Task: estimate the DFT-r2SCAN result for NiCu₄ in I4/mmm.
Answer: formation energy from the elements 0.02 eV atom⁻¹

Q: What does DFT-r2SCAN give for RbGaPH in P3m1?
A: The formation energy from the elements is -0.47 eV atom⁻¹.

Q: What does r2SCAN+rVV10 give for Cs2KMg2Br7 in I4/mmm?
A: The formation energy from the elements is -1.88 eV atom⁻¹.

Q: What does DFT-r2SCAN give for AgBiGe₂S₆ in C2/c?
A: The formation energy from the elements is -0.33 eV atom⁻¹.

Task: estimate the DFT-r2SCAN result for Zr₂V₂FeCo in Amm2.
Answer: formation energy from the elements -0.11 eV atom⁻¹

Task: estimate the DFT-r2SCAN result for Tm3InS6 in Pnnm.
Answer: formation energy from the elements -1.96 eV atom⁻¹

Task: estimate the DFT-r2SCAN result for TlAlCr2O8 in C2/m.
Answer: formation energy from the elements -2.05 eV atom⁻¹

Task: estimate the r2SCAN+rVV10 result for Tl₂SbI₅ in C2/m.
Answer: formation energy from the elements -0.47 eV atom⁻¹

Task: estimate the r2SCAN+rVV10 result for C₃₀H₄₁KO₆Si in R3m.
Answer: formation energy from the elements -0.18 eV atom⁻¹

Q: What does r2SCAN+U give for LiNiScF6 in P42nm?
A: The formation energy from the elements is -3.37 eV atom⁻¹.

Task: estimate the DFT-r2SCAN result for Li₃CuAl₂O₆ in C2/m.
Answer: formation energy from the elements -2.39 eV atom⁻¹

Q: What does DFT-r2SCAN give for Ca₂Ag₃RuO₆ in C2/m?
A: The formation energy from the elements is -1.54 eV atom⁻¹.